Q: What does PBEsol+DMFT at 600 K with a fixed double counting give for Bi$_{2}$Cu$_{4}$S$_{5}$ (R$\bar{3}$m, #166)?
A: The magnetic ions' share of the states at the poorer edge of the gap by DMFT, taken as 0 if there is no gap or a wide band sets it is 0.00 %.

Q: What does r2SCAN+D4 give for As2Te3 (Ia-3)?
A: The energy of formation is 0.1 eV per atom.
In experiments on As2Te3 (monoclinic, C2/m), the formation enthalpy is -0.0781 eV/atom (298.15 K).

Task: estimate the r2SCAN meta-GGA result for Ti$_{2}$RuO$_{6}$ (P$\bar{4}$2$_{1}$m, #113).
Answer: volume 10 Å³ per atom

Task: estimate the the RPA on the bulk modulus (on r2SCAN's orbitals) result for Sc$_{2}$Ni$_{3}$Si (P6$_{3}$/mmc, #194).
Answer: bulk modulus by the RPA 147 GPa